Simulation summary

| crystal | space group | theory | calculated VBM–CBM gap [eV] |
|---|---|---|---|
| PdAu<sub>3</sub> | Pmm2 | HSE | 0.0 |